1. SrMo2O2(P2O7)2 in P21/c: r2SCAN+U rms displacement along one axis at 0 K (Sr) 0.044 Å, rms displacement along one axis at 0 K (Mo) 0.033 Å, rms displacement along one axis at 0 K (P) 0.041 Å, rms displacement along one axis at 0 K (O) 0.060 Å
2. MnAl12 in Im-3: r2SCAN rms displacement along one axis at 0 K (Mn) 0.039 Å, rms displacement along one axis at 0 K (Al) 0.054 Å
3. NiFe$_2$(PO$_4$)$_2$ in P2$_1$/c, no. 14: r2SCAN+U rms displacement along one axis at 0 K (Ni) 0.041 Å, rms displacement along one axis at 0 K (Fe) 0.043 Å, rms displacement along one axis at 0 K (P) 0.040 Å, rms displacement along one axis at 0 K (O) 0.056 Å
4. Na$_3$FeS$_3$ in P2$_1$/c, no. 14: r2SCAN rms displacement along one axis at 0 K (Na) 0.076 Å, rms displacement along one axis at 0 K (Fe) 0.047 Å, rms displacement along one axis at 0 K (S) 0.061 Å